Calculated properties

Task: estimate the DFT (PBEsol) result for the (11-20) HfZr3 surface (P-6m2, no. 187) (film thickness 7.9 Å).
Answer: γ_surf 1.88 J/m2

Q: What does DFT (PBE) give for the (10-10) hexagonal close-packed aluminum surface (film thickness 9.8 Å) (remark: doubtful: it includes the strain energy of another functional's geometry)?
A: The γ_surf is 0.88 J/m2.
In experiments on Al (Fm-3m), the mean surface energy is 1.08 J/m² (polycrystal).

Q: What does DFT (PBEsol) give for the (100) MnFeNi surface (I4mm, no. 107) (film thickness 3.6 Å)?
A: The γ_surf is 3.03 J/m2.

Task: estimate the DFT (PBE) result for the (010) surface of Zr2CoP (P21/m) (5.5 Å film).
Answer: γ_surf 1.95 J/m2

Q: What does SevenNet-0 (machine-learned potential) give for the (11-20) CdHgSSe surface (R3m, no. 160) (film thickness 6.5 Å)?
A: The γ_surf is 0.24 J/m2.

Q: What does PET-OMat-S (machine-learned potential) give for the (11-20) surface of Mg2HgZn2Te5 (R3m) (9.0 Å film)?
A: The γ_surf is 0.21 J/m2.

Q: What does r2SCAN meta-GGA give for the (11-20) Cu2InAlO4 surface (R-3m, no. 166) (film thickness 6.1 Å) (remark: doubtful: it includes the strain energy of another functional's geometry)?
A: The γ_surf is 0.90 J/m2.

Q: What does DFT (PBE) give for the (10-10) wurtzite cadmium telluride surface (film thickness 11.8 Å) (remark: doubtful: it includes the strain energy of another functional's geometry)?
A: The γ_surf is 0.17 J/m2.